a-InZnO (In:Zn = 1:3), O atom (bonded to 1 In and 3 Zn; 2.86 Å from the defect) at an O vacancy with one H 3.2 Å away (charge -1; as H on metal; the missing O was bonded to 4 Zn; the metals nearest to the vacant site are Zn at 1.5 Å, Zn at 1.6 Å, Zn at 2.0 Å, Zn at 2.7 Å and Zn at 3.2 Å) | HSE06 on r2SCAN geometries (remark: such values missed their lab check; a learned potential made the glass; it may ionize in a larger cell; metals trap two of the electrons, and in HSE06 such forms are almost never as stable as charge +1) | electric quadrupole coupling constant C_Q of the O-17 nucleus: 1.56 MHz
a-InGaO (In:Ga = 1:2), O atom (bonded to 1 In and 2 Ga at 1.85 to 2.13 Å) (the 3rd highest in coupling of 3 such), defect-free, melt-quenched sample 8 | DFT-r2SCAN (remark: such values missed their lab check; a learned potential made the glass; the sign means little, as η is near 1) | electric quadrupole coupling constant C_Q of the O-17 nucleus: 4.66 MHz | EFG asymmetry parameter η: 0.90
amorphous oxide with a metal composition of In:Ga:Zn = 2:1:1, O atom (bonded to 3 In and 1 Ga; 3.75 Å from the defect) at an O vacancy (charge +2; the missing O was bonded to 2 In and 1 Ga; nearest metals In at 2.0 Å, In at 2.3 Å, Ga at 2.5 Å, In at 3.1 Å and In at 3.4 Å) | LAK on r2SCAN geometries (remark: such values missed their lab check; a learned potential made the glass; includes a lasting rearrangement of the glass) | electric quadrupole coupling constant C_Q of the O-17 nucleus: 1.43 MHz
a-InZnO (In:Zn = 1:5), O atom (bonded to 4 Zn; 2.69 Å from the defect) at an O vacancy (charge +2; the missing O was bonded to 4 Zn; nearest metals Zn at 1.9 Å, Zn at 2.0 Å, Zn at 2.1 Å, Zn at 2.9 Å and Zn at 3.3 Å) | HSE06 on r2SCAN geometries (remark: such values missed their lab check; a learned potential made the glass) | electric quadrupole coupling constant C_Q of the O-17 nucleus: -1.85 MHz
amorphous oxide with a metal composition of In:Ga:Zn = 10:1:1, O atom (bonded to 3 In and 1 Ga; 2.89 Å from the defect) at interstitial H (charge -1; as H on metal; nearest metals In at 1.8 Å, Zn at 2.7 Å, In at 2.9 Å, In at 3.3 Å and Ga at 3.3 Å) | DFT-r2SCAN (remark: such values missed their lab check; a learned potential made the glass; the structure isn't a minimum in HSE06; usually not the lowest form at this charge) | electric quadrupole coupling constant C_Q of the O-17 nucleus: -2.41 MHz | EFG asymmetry parameter η: 0.60
a-InGaO (In:Ga = 2:1), O atom (bonded to 2 In and 1 Ga at 1.88 to 2.24 Å), defect-free, melt-quenched sample 6 | HSE06 on r2SCAN geometries (remark: such values missed their lab check; a learned potential made the glass) | electric quadrupole coupling constant C_Q of the O-17 nucleus: 4.62 MHz
a-InZnO (In:Zn = 2:1), O atom (bonded to 3 In and 1 Zn; to 4 In without the defect; 2.92 Å from the defect) at an O vacancy holding two H (charge 0; as two H on metals; the missing O was bonded to 4 In; nearest metals In at 1.9 Å, In at 2.1 Å, In at 2.4 Å, In at 2.6 Å and In at 3.4 Å) | HSE06 on r2SCAN geometries (remark: such values missed their lab check; a learned potential made the glass) | electric quadrupole coupling constant C_Q of the O-17 nucleus: -2.63 MHz
a-InGaO (In:Ga = 1:1), O atom (neighbours Ga at 1.79 Å (which has 4 O), Ga at 1.89 Å (3 O), Ga at 2.00 Å (5 O); 2.77 Å from the defect) at an O vacancy with one H 3.0 Å away (charge +1; as H on metal; the missing O was bonded to 2 In and 2 Ga; the metals nearest to the vacant site are In at 2.2 Å, Ga at 2.4 Å, Ga at 2.4 Å, In at 2.8 Å and Ga at 3.4 Å) | LAK on r2SCAN geometries (remark: such values missed their lab check; a learned potential made the glass) | electric quadrupole coupling constant C_Q of the O-17 nucleus: 5.70 MHz | EFG asymmetry parameter η: 0.63
a-InZnO (In:Zn = 1:2), O atom (bonded to 2 In and 3 Zn; 3.10 Å from the defect) at an O vacancy (charge 0; the missing O was bonded to 2 In and 2 Zn; nearest metals Zn at 1.5 Å, Zn at 1.6 Å, In at 2.3 Å, In at 2.6 Å and Zn at 2.9 Å) | HSE06 on r2SCAN geometries (remark: such values missed their lab check; a learned potential made the glass; the sign means little, as η is near 1) | electric quadrupole coupling constant C_Q of the O-17 nucleus: -1.84 MHz
a-GaZnO (Ga:Zn = 5:1), O atom (bonded to 2 Ga and 1 Zn at 1.81 to 2.00 Å) (the lower in coupling of 2 such), defect-free, melt-quenched sample 8 | DFT-r2SCAN (remark: such values missed their lab check; a learned potential made the glass) | electric quadrupole coupling constant C_Q of the O-17 nucleus: -2.83 MHz | EFG asymmetry parameter η: 0.86
amorphous oxide with a metal composition of In:Ga:Zn = 3:2:1, O atom (bonded to 2 In and 2 Ga; 2.94 Å from the defect) at an O vacancy holding two H (charge 0; as two H on metals; the missing O was bonded to 1 In and 2 Ga; nearest metals Ga at 2.1 Å, In at 2.1 Å, Ga at 2.4 Å, Ga at 3.2 Å and In at 3.7 Å) | LAK on r2SCAN geometries (remark: such values missed their lab check; a learned potential made the glass) | electric quadrupole coupling constant C_Q of the O-17 nucleus: -2.45 MHz
amorphous oxide with a metal composition of In:Ga:Zn = 1:2:1, O atom (bonded to 1 In and 2 Ga; 2.59 Å from the defect) at interstitial H (charge -1; as H on metal; nearest metals Ga at 1.6 Å, Ga at 1.8 Å, Ga at 2.8 Å, In at 3.0 Å and Ga at 3.2 Å) | HSE06 on r2SCAN geometries (remark: such values missed their lab check; a learned potential made the glass; usually not the lowest form at this charge) | electric quadrupole coupling constant C_Q of the O-17 nucleus: 4.18 MHz
a-InGaO (In:Ga = 3:1), O atom (bonded to 2 In and 1 Ga; to 2 In and 2 Ga without the defect; 1.54 Å from the defect) at interstitial H (charge -1; as a hydroxyl; nearest metals Ga at 2.3 Å, In at 2.4 Å, Ga at 2.6 Å, In at 2.6 Å and In at 3.4 Å) | HSE06 on r2SCAN geometries (remark: such values missed their lab check; a learned potential made the glass; it may ionize in a larger cell; metals trap two of the electrons, and in HSE06 such forms are almost never as stable as charge +1; the sign means little, as η is near 1) | electric quadrupole coupling constant C_Q of the O-17 nucleus: 2.90 MHz
a-GaZnO (Ga:Zn = 1:2), O atom (bonded to 1 Ga and 3 Zn; 3.93 Å from the defect) at interstitial H (charge -1; as H on metal; nearest metals Zn at 1.6 Å, Zn at 1.6 Å, Ga at 3.0 Å, Zn at 3.5 Å and Zn at 3.6 Å) | DFT-r2SCAN (remark: such values missed their lab check; a learned potential made the glass; usually not the lowest form at this charge; includes a lasting rearrangement of the glass) | electric quadrupole coupling constant C_Q of the O-17 nucleus: -1.68 MHz | EFG asymmetry parameter η: 0.76
amorphous In-Ga oxide (In:Ga = 1:5), O atom (bonded to 3 Ga; 3.14 Å from the defect) at interstitial H (charge +1; as a hydroxyl; nearest metals Ga at 2.3 Å, Ga at 2.5 Å, Ga at 2.6 Å, Ga at 2.7 Å and Ga at 2.9 Å) | DFT-r2SCAN (remark: such values missed their lab check; a learned potential made the glass) | electric quadrupole coupling constant C_Q of the O-17 nucleus: 4.92 MHz | EFG asymmetry parameter η: 0.55
amorphous oxide with a metal composition of In:Ga:Zn = 5:1:6, O atom (bonded to 1 In, 1 Ga and 2 Zn; 3.75 Å from the defect) at interstitial H (charge -1; as a hydroxyl; nearest metals Zn at 2.3 Å, Zn at 2.4 Å, Zn at 2.5 Å, In at 2.5 Å and Zn at 2.8 Å) | HSE06 on r2SCAN geometries (remark: such values missed their lab check; a learned potential made the glass; it may ionize in a larger cell; metals trap two of the electrons, and in HSE06 such forms are almost never as stable as charge +1) | electric quadrupole coupling constant C_Q of the O-17 nucleus: -1.72 MHz